At the WC+SOC level, intermetallic TiNbRu2 (Fm-3m) (remark: doubtful) shows a DOS near E_F (about ±0.2 eV) of 0.959 states/eV per atom. According to r2SCAN, yttrium zirconium nitride (YZr2N3) (I4/mmm) (+1% biaxial strain in the (001) plane) has a DOS near E_F (about ±0.2 eV) of 0.269 states/eV per atom, a strain energy of 4.083 meV per atom and a mean biaxial stress (tension positive) of 4.942 GPa.